1. ordered LuTa0.5Nb0.5N2O [Pm, monoclinic]: HLE16 calculated band gap 2.55 eV
2. Sc8ZrN6 [R-3]: MACE-MPA-0 (machine-learned potential) shear modulus (Hill average) 75.17 GPa, Young's modulus (Hill average) 187.5 GPa, elastic constant C11 279.7 GPa, elastic constant C12 74.11 GPa, elastic constant C13 45.55 GPa, elastic constant C33 230.9 GPa
3. CaGe2O5 [P-1, triclinic], -2.25% (001) biaxial strain: r²SCAN calculated smallest direct gap 3.596 eV
4. Al2FeIr2MnNb2 [P-4m2, tetragonal], (001) plane strained biaxially by +1.5%, remaining dimensions unchanged: MACE-MPA-0 (machine-learned potential) energy relative to the unstrained cell 7.621 meV/atom, mean in-plane stress, positive in tension 5.360 GPa
5. Ir2Mg2MnPdTi2 [P-4m2, tetragonal]: PET-OMat-S (machine-learned potential) elastic constant C44 80.84 GPa, Poisson's ratio (Hill average) 0.288, longitudinal speed of sound in a polycrystal 4.574 km/s, transverse speed of sound in a polycrystal 2.494 km/s, elastic Debye temperature 336.5 K
6. SSb4Sc5 [Immm, orthorhombic], -0.8% uniaxial strain parallel to [010]: r²SCAN density of states within about 0.2 eV of the Fermi level 0.260 states/eV per atom, energy relative to the unstrained cell 0.852 meV/atom, uniaxial stress, positive in tension -1.345 GPa
7. cadmium diarsenide [I4122, tetragonal]: PET-OMAD-S (machine-learned potential) volume 24.8 Å³ per atom
8. S3Se3VW2 [Cm, monoclinic], +3% (100) biaxial strain: rev-vdW-DF2 volume 19.8 Å³ per atom